DFT results

Compound & Space group & System & Functional & Remark & Result \\
\hline
gas-phase dissociative electron attachment e⁻ + Co(CO)(NO)(NCMe) → Co(CO)(NCMe)⁻ (rearranged) + NO & - & NCMe: acetonitrile & PBE0-D3(BJ)//ωB97X-D3(BJ) & not checked against measurements; a ground state's spin is unsure & 0 K thermochemical threshold energy 1.05 eV \\
CdTe & F-43m & in compression along [100], other stresses relaxed & r2SCAN & - & (V − V_0)/V_0 at 24% strain in compression -7.5 %; (V − V_0)/V_0 at 26% strain in compression -8.5 %; (V − V_0)/V_0 at 28% strain in compression -9.7 % \\
CuAu-type In0.5Ga0.5As & - & vacancy-Sn pair (V_In–Sn_In), In and Ga in alternate (001) planes (the real alloy is mostly random), charge -2, atom: Sn with 4 As at 2.61 to 2.65 Å, part of the defect & HSE06 ΔSCF on r2SCAN geometries & such values missed their lab check, which had only other elements; one k-point can split like atoms by about 0.3 eV & Sn 3d XPS chemical shift vs. Sn on the In site (q = +1) -0.78 eV \\
hexagonal GeO2 & - & Ge monovacancy, total magnetization (μB): 1 for q = -1, 0 for q = -2, metastable minimum for q = -1 & HISS & one charge is never the lowest (negative U) & total mass-weighted distortion ΔQ (-1/-2) 7.59 amu^½ Å; maximum ionic displacement between the -1 and -2 charge states 1.07 Å \\
Se-substituted β-Ga2O3 (C2/m, Se on O sites, Se/(Se+O) = 5.56 at.%, 3.2×10²¹ cm⁻³) & - & neutral dopant array, 3 Ga nearest neighbours (1 tetrahedral), unrelaxed cell (undoped r2SCAN lattice), SOC off & LAK on r2SCAN geometries & not checked against measurements & ratio of doped to pristine conduction band velocity where E_F would lie with one electron per dopant, corrected for the array's zone folding 0.99; spectral weight retained by the unfolded CB at the energy that one electron per dopant would fill it to 88 %; Se-projected weight of the conduction band at the E_F expected for one electron per dopant 3.1 %; percentage contribution of the replaced atom to the undoped conduction band, at the level it would fill to if each dopant gave one electron 3.2 % \\
H–Si(100)(2×1) with one Si–H bond per dimer atom & - & band of the umbrella of CH3 bonded to C (4 modes per cell) at the reacting site after the step Si-H* + Ir(acac)3 → Si-Ir(acac)2* + Hacac, cell area 1.2 nm² & r2SCAN+rVV10 & the product may have lower forms & intensity-weighted centroid of the harmonic frequencies 1374 cm-1 \\
hydroxylated monoclinic HfO2(-111), with 2.3 terminal OH and 2.3 bridging OH per nm² & - & O atom (in AlClHO; bonded to H and Al, and to Hf of the surface) of the adsorbed product of the step O-AlMeCl* + H2O → O-AlCl(OH)* + CH4 (earlier: AlMe2Cl monomer binds at O-H and loses Me as CH4), coverage 0.76 per nm² & r2SCAN on r2SCAN+rVV10 geometries & the product may have lower forms & Bader atomic charge q(O) in the electronic ground state -1.43 e; O Bader charge (core-hole state, incl. hole charge) -1.01 e; increase in the adsorbate's Bader electron population with the core hole (an overestimate of the charge transfer) 0.20 \\
cleavage of the Si-O bond of Si(CH3)2-O by OH⁻ in aqueous solution, ring Si(CH3)2O(SiH2O) (cluster model of a low-k organosilicate) & - & explicit solvation by 3 extra waters, 1 molar etchant, direct channel, not via an adduct & ωB97M-V/SMD//B3LYP-D4 & this method missed its lab check & electronic energy change on forming the reactant complex from the isolated reactants -21.8 kJ/mol; electronic energy of the transition state relative to the separated reactants (Si-O forms, Si-O breaks and H transfer) -22.6 kJ/mol; electronic energy of the post-reaction complex with respect to the separated reactants -169.9 kJ/mol \\
gaseous Co(MeCp)(C4H6)⁻ & - & doublet, rearranged, anion of: (butadiene)(methylcyclopentadienyl)cobalt & ωB97X-D3(BJ) & a ground state's spin is unsure & distance between the closest pair of cobalt and carbon atoms 1.962 Å \\
water molecule taken up intact or as two OH groups by an amorphous oxide of indium, gallium and zinc in the atomic ratio 1:4:1 & - & Fermi level at the conduction band minimum, against water vapour & HSE06 (relaxed in HSE06) & a learned potential made the glass; not checked against measurements, and a related check on crystals missed; without dispersion & site-to-site standard deviation of the formation energy at void-adjacent sites for the dissociated form (two OH), q = 0 0.35 eV; standard deviation over sites beside voids of the formation energy, charge 0, intact molecule 0.23 eV \\
the reaction Cu(Cp)* → Cu(cyclo[CCHCHCHCH])* + H* on Al/Cu-terminated η2-CuAl(001) (axes b < c < a) & - & - & rev-vdW-DF2 & this method puts whole depositions too far uphill & ΔE of reaction with adsorbates at infinite separation 0.15 eV \\
AlN & - & vacancy-Y pair (V_N–Y_Al), charge -2, spin 1/2, about Cs symmetry, nucleus: N with 4 Al at 1.86 to 1.94 Å, 4.19 Å from the atom with the most spin, mean of 2 alike & HSE06 & - & p-projected spin magnetization within the atom's PAW sphere 0.007 electrons \\